| Crystal | Symmetry | System | Method | Remark | Formation energy relative to the most stable Pt site in the extreme Ni-rich limit, where a native defect has zero formation energy [eV] | Formation energy relative to the most stable Pt site in the extreme Si-rich limit, where a native defect has zero formation energy [eV] | Formation energy above that of the most favorable Pt site, for chemical potentials at the middle of their allowed range [eV] |
|---|---|---|---|---|---|---|---|
| Ni₂Si | Pnma | Pt substitutional on Ni (PtNi), 4c nickel site, first neighbor a silicon atom 2.29 Å away | DFT-PBEsol | not checked against measurements | 0.07 | 0.07 | 0.07 |